r2SCAN meta-GGA run on Co2Mn0.5V0.5Al [Fm-3m, No. 225], configurationally random alloy finished: average magnitude of the local Co spin moment (atomic spheres) = 0.98 μ_B, average magnitude of the local Mn spin moment (atomic spheres) = 3.18 μ_B, average magnitude of the local V spin moment (atomic spheres) = 0.37 μ_B, average magnitude of the local Al spin moment (atomic spheres) = 0.06 μ_B
r2SCAN+rVV10 with HSE06 band edges run on rhombohedral BiI3 [R-3], I vacancy, in equilibrium with the phases into which the crystal would decompose (remark: further charges may be stable) finished: E_form (EF at midgap) = 1.01 eV
r2SCAN with HSE06 band edges run on YPS4 [I41/acd, No. 142], S vacancy defect, site 32g at 0.09 0.11 0.0 (remark: further charges may be stable) finished: number of unpaired spins in charge state +2 = 0.00, number of unpaired spins in charge state +1 = 1, number of unpaired spins in charge state 0 = 0.00
r2SCAN meta-GGA run on ferroelectric orthorhombic HfO2, Ti-vacancy pair (Ti_Hf–Vac_Hf) (remark: the host may rearrange around Ti_Hf–v_Hf(0); Ti_Hf–v_Hf can rearrange into a lower defect; v_Hf(0) can rearrange into a lower defect; the host may rearrange around v_Hf(0); v_Hf can rearrange into a lower defect) finished: pair binding energy for Ti_Hf^0 + Vac_Hf^0 ⇌ (Ti_Hf–Vac_Hf)^0 (positive if bound) = 0.49 eV
r2SCAN+rVV10 with HSE06 band edges run on vanadium oxide V2O5 [C2/m, No. 12], O self-interstitial (remark: further charges may be stable) finished: E(0/2+) - E_VBM = 1.83 eV, E_CBM - E(0/2+) = 1.31 eV, E(2-/0) - E_VBM = 2.71 eV, E_CBM - E(2-/0) = 0.42 eV
HSE06 hybrid DFT run on zinc tantalum oxide ZnTa2O6 [P42/mnm, No. 136], O vacancy defect, site 4f at 0.31 0.31 0 (remark: further charges may be stable) finished: E(0/2+) - E_VBM = 3.44 eV, E_CBM - E(0/2+) = 1.03 eV
r2SCAN+rVV10 with HSE06 band edges run on CsOH·3H2O [P21/c], O vacancy, site 4e at 0.3 0.53 0.11, in the growth that favours it most (remark: further charges may be stable) finished: energy of formation for net charge +2 with the electron chemical potential at the VBM = -5.57 eV, energy of formation for net charge 0 with the electron chemical potential at the VBM = 2.25 eV
r2SCAN with HSE06 band edges run on SrMgB2O5 [P21/c], Mg on Sr's site finished: number of unpaired spins in charge state +1 = 1, number of unpaired spins in charge state 0 = 0.00, number of unpaired spins in charge state -2 = 0.00
r2SCAN with HSE06 band edges run on strontium rhodium tantalum oxide Sr4RhTaO8 [Cmmm, No. 65], Rh vacancy defect (remark: further charges may be stable) finished: E(3-/2-) - E_VBM = 1.07 eV, E_CBM - E(3-/2-) = 2.43 eV
r2SCAN meta-GGA run on (112) SrCo2GeN surface [Cmcm, No. 63], terminated by Co over Ge finished: direction-averaged surface stress (tensile positive) = 0.6 N/m
r2SCAN+rVV10 with HSE06 band edges run on SbAs3Se6 [P21/m, No. 11], Ge-on-As substitution, site 2e at 0.91 0.25 0.15 finished: E(-/0) - E_VBM = 0.04 eV, E_CBM - E(-/0) = 0.91 eV
HSE06 hybrid DFT run on BN [F-43m], S on N's site next to a vacancy of N (remark: S_N–v_N(0) can rearrange into a lower defect; S_N–v_N can rearrange into a lower defect) finished: metastable E(-/0) - E_VBM = 5.79 eV, metastable E_CBM - E(-/0) = 0.00 eV
r2SCAN meta-GGA run on TiGe2 [P6222], (10-10) surface, ending in half a plane of Ge over Ti finished: workfunction = 4.33 eV
r2SCAN+rVV10 run on (001) Ga4SnSb2Se surface [I-42m, No. 121], terminated by a half layer of Ga over 2 Sb, from the bulk band edges finished: electron affinity (EA) = 4.16 eV
r2SCAN+rVV10 run on CoTe2 [P-3m1] finished: lattice strain on going from bulk to free-standing monolayer = -4.7 %, bulk interlayer spacing = 5.54 Å, minimum interlayer atom–atom distance = 3.62 Å
r2SCAN meta-GGA run on MnFe3 intermetallic [P63/mmc, No. 194], (10-11) surface plane, terminated by MnFe over MnFe finished: workfunction = 3.88 eV